Computed values

| crystal | symmetry | method | result | lab value |
|---|---|---|---|---|
| AuBr2CsI | I4/mmm | DFT-HSE06 | calculated direct band gap 1.427 eV | - |
| C$_{20}$H$_8$O$_2$ | P2$_1$/c | HSE06+D3 | calculated direct band gap 2.531 eV | - |
| Nb$_2$O$_5$ (niobium pentoxide) | P-1 | QSGW | calculated direct band gap 5.635 eV | Nb2O5 (orthorhombic, Pbam): band gap 3.5 eV |
| Sc$_2$Ge$_2$O$_5$ | P-3m1 | evGW@r2SCAN | calculated direct band gap 1.750 eV; median photon energy of the optical transitions 6.046 eV | - |